formula	case	functional	remark	core-electron binding energy shift ΔCEBE of In 3d from the In mean in the defect-free film [eV]
low-density a-InGaZnO4 (ρ = 5.53 g/cm³)	In atom (with a share of the trapped electrons; neighbours O at 2.12, 2.18, 2.25 and 2.41 Å; nearest metal In at 2.84 Å; 1.97 Å from the defect) at an O vacancy holding one H (charge -1; as H on metal; the missing O was bonded to 4 In; nearest metals In at 1.9 Å, In at 2.0 Å, In at 2.5 Å, In at 2.7 Å and Ga at 3.6 Å)	r²SCAN ΔSCF	not checked against measurements; a learned potential made the glass; metals trap two of the electrons, and in HSE06 such forms are almost never as stable as charge +1; includes a lasting rearrangement of the glass; without the cell's charged background, about 0.2 eV higher per unit of positive charge	-0.31